The etch step (*N)SiF3 + HF(g) + HF(g) → *NH + HF(g) + SiF4(g) (HF breaking the last Si-N back bond, with a second HF as the proton's relay; once the site has reacted with 2 HF) on β-Si₃N₄(0001) surface with 6.0 F atoms and 6.0 NH groups per nm² (cell area 1.50 nm²) was studied in rev-vdW-DF2//r2SCAN+rVV10 (remark: not checked against measurements), where its total binding energy of the two coadsorbed reactants relative to the free molecules and surface (negative if bound) equals -0.81 eV, its net energy change from isolated reactants to isolated products equals -0.79 eV, its adsorbed product complex energy with respect to the isolated reactants equals -1.33 eV and its E(both gaseous products desorbed) − E(both adsorbed) equals 0.54 eV.
Within r2SCAN+rVV10, the etch step (*O)3SiF + HF(g) + HF(g) → (*O)2SiF2 + *OH + HF(g) (HF breaking the Si-O back bond, with a second HF as the proton's relay) on amorphous SiO₂ with a surface OH concentration of 4.1 × 10¹⁴ cm⁻² (starting geometry around one Si atom: Si-F bond of 1.59 Å, Si-O bonds of 1.60, 1.62 and 1.63 Å, in a cell of 1.45 nm²) (remark: not checked against measurements; one patch of a glass that a learned potential made; one site of one small amorphous model; the reference surface relaxed to a lower form; the surface is metastable, as it has a lower form) is found to have a total binding energy of the two co-adsorbed molecules before reaction (negative if bound) of -1.22 eV, an energy of reaction between the separated reactants and the separated products of -1.14 eV, a reaction energy ΔE = E(separated products) − E(separated reactants), best site found of -1.65 eV and a final-state energy before desorption, relative to the separated reactants of -1.61 eV.
The etch step (*Si)2(*SiH)Si(OH) + HF(g) + HF(g) → (*Si)2(*SiH)SiF + HF(g) + H2O(g) (HF replacing OH, with a second HF as the proton's relay) on (2×1)-reconstructed Si(100) with OH/H-capped dimers (one of each per dimer), every OH on the same side of the row (1.18 nm² supercell) was studied in r2SCAN+rVV10 (remark: not checked against measurements; the surface is metastable, as it has a lower form), where its total binding energy of the two co-adsorbed molecules before reaction (negative if bound) equals -1.49 eV.
The reaction N-GaMe2* + NH3 + NH3 → N-GaMe(NH2)* + CH4 + NH3 (co-reactant's ligand exchange; following N-H* + GaMe3 → N-GaMe2* + CH4; the grafted Ga is bonded to one N and one NH2 of the surface) on GaN(101̄0) with every surface Ga capped by one NH₂ and every surface N by one H (cell area 0.99 nm²) was studied in HSE06-D3(BJ)//r2SCAN+rVV10 (remark: not checked against measurements), where its coadsorption energy of both molecules in the pre-reaction state, negative when bound equals -0.95 eV, its net energy change from isolated reactants to isolated products equals 0.00 eV, its ΔE from infinitely separated reactants to infinitely separated products for the best of the sites tested equals -0.74 eV, its reaction energy ΔE from non-interacting reactants to adsorbed products, desorption not included equals -0.72 eV and its desorption energy of both products into the gas phase equals 0.72 eV.
Within rev-vdW-DF2//r2SCAN+rVV10, the etch step (*Ge)2(*GeH)Ge(OH) + HF(g) + HF(g) → (*Ge)2(*GeH)GeF + HF(g) + H2O(g) (HF replacing OH, with a second HF as the proton's relay) on Ge(100)-(2×1), with one OH and one H on each dimer, and every OH on the same side of the row (at the Ge that starts bonded to O at 1.80, Ge at 2.44, Ge at 2.45 and Ge at 2.52 Å, whose 1.80 Å bond breaks, 1.28 nm² cell) (remark: not checked against measurements) is found to have a total binding energy of the two coadsorbed reactants relative to the free molecules and surface (negative if bound) of -1.63 eV, a net energy change from isolated reactants to isolated products of -0.28 eV, an adsorbed product complex energy with respect to the isolated reactants of -1.22 eV and an E(both gaseous products desorbed) − E(both adsorbed) of 0.93 eV.
The etch step (*Ge)(*GeH)(*Si)Si(OH) + HF(g) + H2O(g) → (*Ge)(*Si)SiF(OH) + *GeH2 + H2O(g) (HF breaking the Si-Ge dimer bond, with H2O as the proton's relay) on Si₀.₅Ge₀.₅(100) surface with OH on the Si atom and H on the Ge atom of every dimer, on alternating sides of the dimer row (initial d(Si–O) = 1.66 Å, d(Si–Si) = 2.36 Å, d(Si–Ge) = 2.40 and 2.46 Å at the reacting Si, 2.46 Å bond cleaved, 1.22 nm² supercell) was studied in HSE06-D3(BJ)//r2SCAN+rVV10 (remark: not checked against measurements; one random arrangement of the alloy), where its total binding energy of the two coadsorbed reactants relative to the free molecules and surface (negative if bound) equals -1.22 eV and its net energy change from isolated reactants to isolated products equals -1.36 eV.
The etch step *Zn + *OH + HF(g) + NH3(g) → *Zn-F + H2O(g) + NH3(g) (HF turning OH into H2O, with NH3 as the proton's relay) on hydroxylated wz-ZnO(0001) with 5.6 bridging OH per nm² (cell area 1.08 nm²) was studied in HSE06-D3(BJ)//r2SCAN+rVV10 (remark: not checked against measurements; the polar slab has an unscreened field), where its total binding energy of the two coadsorbed reactants relative to the free molecules and surface (negative if bound) equals -1.09 eV, its net energy change from isolated reactants to isolated products equals -0.27 eV, its reaction energy E_rxn (separated reactants to separated products, best of the sites sampled) equals -0.48 eV and its adsorbed product complex energy with respect to the isolated reactants equals -2.20 eV.